r2SCAN+D3(BJ)-ATM predicts that CsBi₂F₇ (Cmmm) (pressurized to 7.5 GPa) has an atomic volume of 17.4 Å3/atom.